formula; space group; functional; modulus of rigidity (Hill average) [GPa]; Young's modulus (Voigt–Reuss–Hill average) [GPa]; elastic stiffness coefficient c11 [GPa]; elastic stiffness coefficient c12 [GPa]; elastic stiffness coefficient c13 [GPa]; elastic stiffness coefficient c33 [GPa]
As4Nb2Si4TaW; I4mm; PET-OMat-S (machine-learned potential); 97.33; 242.0; 329.1; 43.64; 96.14; 282.5